Calculated properties

Crystal & Symmetry & Theory & Remark & Electron mass in the heaviest direction [mₑ] \\
\hline
monoclinic aluminum niobate & C2/m, No. 12 & a calculation of effective masses (r2SCAN on HSE06's structure, without spin-orbit coupling) & or more & 50 \\